Simulation summary

compound	space group	case	method	lowest optical phonon at the zone centre (negative if imaginary) [cm⁻¹]
ScP	No. 194	-	DFT (PBEsol)	171.9
C18H8N4O2	No. 12	at 4 GPa	MACE-MPA-0+D3(BJ) (machine-learned potential)	81.98